First-principles data

- AlTaTi (P6₃/mmc), (101̄0) face, 15.8 Å thick film: DFT (r2SCAN) E_surf 2.54 J m⁻²
- Ge₂Bi₂S₂Te₃ (R3m), neutral tellurium-site vacancy (next to 6 Bi), 36-site supercell, all Δμ = 0 relative to the elemental phases: rVV10 formation enthalpy 1.61 eV
- Al₃Ga₂CuY₃ (P6̄2m), (101̄0) face, 12.0 Å thick film: DFT-PBEsol density of states N(E) averaged over approximately EF ± 0.2 eV 0.465 states/eV per atom
- Ni₂SmB₂C (I4/mmm), (100) face, 5.4 Å thick film: DFT-PBEsol WF 3.86 eV
- Ga5PSb4 (Imm2), (100) surface, 6.3 Å film: hybrid DFT (HSE06) calculated Eg (direct) 0.847 eV
- GaZr₄PN₂ (P6̄m2): DFT (LDA) density of states N(E) averaged over approximately EF ± 0.4 eV 0.304 states/eV per atom
- LuLiTe₂ (P3̄m1), (112̄0) face, 4.2 Å thick film: DFT (r2SCAN) E_surf 0.37 J m⁻²
- Pb₃ScBa₄O₁₂ (Im3̄m), indium replacing lead, 1 in every 6 substituted: HLE17 density of states N(E) averaged over approximately EF ± 0.4 eV 0.791 states/eV per atom